Calculations on orthorhombic samarium orthoaluminate with MS2 (remark: 4f levels left out) yield a computed electronic band gap of 4.93 eV.

Calculations on Fe3P (I-4) with PBE+U (remark: in its own antiferromagnetic order) yield a net magnetization of 0.00 Bohr magnetons per atom. When it is measured, the saturation moment per atom is 1.35 μB.